First-principles data

Q: What does LAK give for Al2Pd [Fm-3m] (remark: not checked against measurements)?
A: The specific Sharvin conductance, (001) plane is 0.965 ×10¹⁵ S/m², the specific Sharvin conductance, (110) plane is 0.925 ×10¹⁵ S/m², the specific Sharvin conductance, (111) plane is 0.976 ×10¹⁵ S/m² and the ballistic conductance per area, mean over all planes is 0.956 ×10¹⁵ S/m².

Q: What does PBEsol give for BNi2 [I4/mcm] (r2SCAN structure)?
A: The specific Sharvin conductance, (001) plane is 1.10 ×10¹⁵ S/m², the specific Sharvin conductance, (100) plane is 0.819 ×10¹⁵ S/m², the specific Sharvin conductance, (110) plane is 0.883 ×10¹⁵ S/m², the specific Sharvin conductance, (101) plane is 1.04 ×10¹⁵ S/m² and the specific Sharvin conductance, (111) plane is 1.02 ×10¹⁵ S/m².

Task: estimate the r2SCAN result for HfRhSi [Pnma] (r2SCAN structure, axes b < a < c).
Answer: specific Sharvin conductance, (111) plane 0.458 ×10¹⁵ S/m²

Q: What does HSE06 give for B12Zr [Fm-3m] (r2SCAN structure)?
A: The specific Sharvin conductance, (001) plane is 0.506 ×10¹⁵ S/m², the specific Sharvin conductance, (110) plane is 0.578 ×10¹⁵ S/m² and the specific Sharvin conductance, (111) plane is 0.595 ×10¹⁵ S/m².

Task: estimate the PBEsol result for Al2Pt3Sr [P6/mmm] (r2SCAN structure).
Answer: specific Sharvin conductance, (0001) plane 0.734 ×10¹⁵ S/m², specific Sharvin conductance, (10-10) plane 0.262 ×10¹⁵ S/m², specific Sharvin conductance, (11-20) plane 0.275 ×10¹⁵ S/m² and specific Sharvin conductance, (10-11) plane 0.625 ×10¹⁵ S/m²

Task: estimate the LAK result for BCLuNi [P4/nmm] (r2SCAN structure).
Answer: specific Sharvin conductance, (001) plane 0.333 ×10¹⁵ S/m², specific Sharvin conductance, (100) plane 0.278 ×10¹⁵ S/m², specific Sharvin conductance, (110) plane 0.303 ×10¹⁵ S/m², specific Sharvin conductance, (101) plane 0.295 ×10¹⁵ S/m² and specific Sharvin conductance, (111) plane 0.307 ×10¹⁵ S/m²

Q: What does PBEsol give for In3Sr [P6_3/mmc] (r2SCAN structure)?
A: The specific Sharvin conductance, (0001) plane is 0.632 ×10¹⁵ S/m², the specific Sharvin conductance, (10-10) plane is 0.440 ×10¹⁵ S/m², the specific Sharvin conductance, (11-20) plane is 0.457 ×10¹⁵ S/m² and the specific Sharvin conductance, (10-11) plane is 0.599 ×10¹⁵ S/m².

Task: estimate the r2SCAN result for GaLiMg2 [Fm-3m] (r2SCAN structure).
Answer: specific Sharvin conductance, (001) plane 0.310 ×10¹⁵ S/m², specific Sharvin conductance, (110) plane 0.313 ×10¹⁵ S/m² and specific Sharvin conductance, (111) plane 0.312 ×10¹⁵ S/m²

Task: estimate the RPBE result for B32 LiZn (remark: not checked against measurements).
Answer: specific Sharvin conductance, (001) plane 0.840 ×10¹⁵ S/m², specific Sharvin conductance, (110) plane 0.817 ×10¹⁵ S/m², specific Sharvin conductance, (111) plane 0.844 ×10¹⁵ S/m² and ballistic conductance per area, mean over all planes 0.833 ×10¹⁵ S/m²

Q: What does HSE06 give for Cd2LaPd [Cmcm] (r2SCAN structure, axes a < c < b)?
A: The specific Sharvin conductance, (001) plane is 0.307 ×10¹⁵ S/m², the specific Sharvin conductance, (100) plane is 0.445 ×10¹⁵ S/m², the specific Sharvin conductance, (010) plane is 0.209 ×10¹⁵ S/m², the specific Sharvin conductance, (110) plane is 0.423 ×10¹⁵ S/m², the specific Sharvin conductance, (101) plane is 0.424 ×10¹⁵ S/m² and the specific Sharvin conductance, (011) plane is 0.282 ×10¹⁵ S/m².

Task: estimate the LAK result for Nb3Ga2 [P4/mbm] (r2SCAN structure).
Answer: specific Sharvin conductance, (001) plane 0.564 ×10¹⁵ S/m², specific Sharvin conductance, (100) plane 0.342 ×10¹⁵ S/m², specific Sharvin conductance, (110) plane 0.325 ×10¹⁵ S/m², specific Sharvin conductance, (101) plane 0.517 ×10¹⁵ S/m² and specific Sharvin conductance, (111) plane 0.483 ×10¹⁵ S/m²

Q: What does RPBE give for C2LuNi [Amm2] (remark: not checked against measurements; the lattice has imaginary phonons at 295 K in one or more functionals)?
A: The specific Sharvin conductance, (001) plane is 0.180 ×10¹⁵ S/m², the specific Sharvin conductance, (100) plane is 0.570 ×10¹⁵ S/m², the specific Sharvin conductance, (010) plane is 0.276 ×10¹⁵ S/m², the specific Sharvin conductance, (110) plane is 0.462 ×10¹⁵ S/m², the specific Sharvin conductance, (101) plane is 0.500 ×10¹⁵ S/m² and the specific Sharvin conductance, (011) plane is 0.246 ×10¹⁵ S/m².

Q: What does r2SCAN give for Cs2Cu5Se4 [Cmcm] (r2SCAN structure, axes a < c < b)?
A: The specific Sharvin conductance, (001) plane is 0.0602 ×10¹⁵ S/m², the specific Sharvin conductance, (100) plane is 0.270 ×10¹⁵ S/m², the specific Sharvin conductance, (010) plane is 0.0282 ×10¹⁵ S/m², the specific Sharvin conductance, (110) plane is 0.265 ×10¹⁵ S/m², the specific Sharvin conductance, (101) plane is 0.261 ×10¹⁵ S/m² and the specific Sharvin conductance, (011) plane is 0.0537 ×10¹⁵ S/m².

Task: estimate the PBEsol result for MoCoB [Pnma] (r2SCAN structure, axes b < a < c).
Answer: specific Sharvin conductance, (001) plane 0.187 ×10¹⁵ S/m², specific Sharvin conductance, (100) plane 0.208 ×10¹⁵ S/m², specific Sharvin conductance, (010) plane 0.260 ×10¹⁵ S/m², specific Sharvin conductance, (110) plane 0.247 ×10¹⁵ S/m², specific Sharvin conductance, (101) plane 0.201 ×10¹⁵ S/m² and specific Sharvin conductance, (011) plane 0.255 ×10¹⁵ S/m²

Task: estimate the HSE06 result for CaCu5-type Cu5Sr (remark: not checked against measurements).
Answer: specific Sharvin conductance, (0001) plane 0.872 ×10¹⁵ S/m², specific Sharvin conductance, (10-10) plane 0.557 ×10¹⁵ S/m², specific Sharvin conductance, (11-20) plane 0.580 ×10¹⁵ S/m², specific Sharvin conductance, (10-11) plane 0.793 ×10¹⁵ S/m² and ballistic conductance per area, mean over all planes 0.697 ×10¹⁵ S/m²

Task: estimate the PBEsol result for Os2P2Sr [I4/mmm] (r2SCAN structure).
Answer: specific Sharvin conductance, (001) plane 0.310 ×10¹⁵ S/m², specific Sharvin conductance, (100) plane 0.392 ×10¹⁵ S/m², specific Sharvin conductance, (110) plane 0.372 ×10¹⁵ S/m², specific Sharvin conductance, (101) plane 0.389 ×10¹⁵ S/m² and specific Sharvin conductance, (111) plane 0.369 ×10¹⁵ S/m²

Task: estimate the PBEsol result for C4Lu4Ni13 [Cmmm] (r2SCAN structure, axes c < a < b).
Answer: specific Sharvin conductance, (001) plane 0.269 ×10¹⁵ S/m², specific Sharvin conductance, (100) plane 0.288 ×10¹⁵ S/m², specific Sharvin conductance, (010) plane 0.308 ×10¹⁵ S/m², specific Sharvin conductance, (110) plane 0.321 ×10¹⁵ S/m², specific Sharvin conductance, (101) plane 0.275 ×10¹⁵ S/m² and specific Sharvin conductance, (011) plane 0.286 ×10¹⁵ S/m²

Q: What does r2SCAN give for Pd3In [Pm-3m] (r2SCAN structure)?
A: The specific Sharvin conductance, (001) plane is 0.739 ×10¹⁵ S/m², the specific Sharvin conductance, (110) plane is 0.761 ×10¹⁵ S/m² and the specific Sharvin conductance, (111) plane is 0.762 ×10¹⁵ S/m².

Q: What does r²SCAN with spin–orbit coupling give for LiPt3B [P-62m] (r2SCAN structure)?
A: The specific Sharvin conductance, (0001) plane is 0.885 ×10¹⁵ S/m², the specific Sharvin conductance, (10-10) plane is 0.313 ×10¹⁵ S/m², the specific Sharvin conductance, (11-20) plane is 0.304 ×10¹⁵ S/m² and the specific Sharvin conductance, (10-11) plane is 0.837 ×10¹⁵ S/m².

Task: estimate the LAK result for IrLuSi [Pnma] (r2SCAN structure, axes b < a < c).
Answer: specific Sharvin conductance, (111) plane 0.240 ×10¹⁵ S/m²

Task: estimate the r2SCAN result for Ta3Ga2 [P4/mbm] (r2SCAN structure).
Answer: specific Sharvin conductance, (001) plane 0.553 ×10¹⁵ S/m², specific Sharvin conductance, (100) plane 0.327 ×10¹⁵ S/m², specific Sharvin conductance, (110) plane 0.308 ×10¹⁵ S/m², specific Sharvin conductance, (101) plane 0.503 ×10¹⁵ S/m² and specific Sharvin conductance, (111) plane 0.469 ×10¹⁵ S/m²

Q: What does PBEsol give for LiIrGa2 [Fm-3m] (r2SCAN structure)?
A: The specific Sharvin conductance, (001) plane is 0.941 ×10¹⁵ S/m², the specific Sharvin conductance, (110) plane is 0.914 ×10¹⁵ S/m² and the specific Sharvin conductance, (111) plane is 0.920 ×10¹⁵ S/m².

Q: What does PBEsol give for CPV3 [Cmcm] (r2SCAN structure, axes a < c < b)?
A: The specific Sharvin conductance, (111) plane is 0.709 ×10¹⁵ S/m².

Task: estimate the PBEsol result for rammelsbergite (As2Ni) [Pnnm] (r2SCAN structure, axes c < a < b).
Answer: specific Sharvin conductance, (001) plane 0.538 ×10¹⁵ S/m², specific Sharvin conductance, (100) plane 0.493 ×10¹⁵ S/m², specific Sharvin conductance, (010) plane 0.478 ×10¹⁵ S/m², specific Sharvin conductance, (110) plane 0.488 ×10¹⁵ S/m², specific Sharvin conductance, (101) plane 0.553 ×10¹⁵ S/m² and specific Sharvin conductance, (011) plane 0.529 ×10¹⁵ S/m²